Calculated properties

Au2CaGeS4 (I222, orthorhombic) / DFT-r2SCAN (remark: without LO-TO splitting) / highest phonon wavenumber at q = 0 (without LO–TO splitting): 379 cm^-1
Ta3Mo5 (Fmmm) / DFT-r2SCAN / crystallographic density Dx: 12.95 g/cm³ / ⟨dNN⟩: 2.752 Å / unit-cell edge length a: 6.405 Å / lattice constant b: 8.953 Å / lattice parameter c: 9.147 Å / average of the 8 shortest interatomic distances from the Ta site: 2.772 Å
In3Al3SbAs5 (Cm, monoclinic) / WC (remark: doubtful: it includes the strain energy of another functional's geometry) / mixing enthalpy with respect to Cm In6SbAs5 and Cm Al6SbAs5: -3.465 meV per atom
MgZnTe2 (Pmc21), +2.4% biaxial strain in the (100) plane / DFT-r2SCAN (remark: without LO-TO splitting) / highest phonon wavenumber at q = 0 (without LO–TO splitting): 250 cm^-1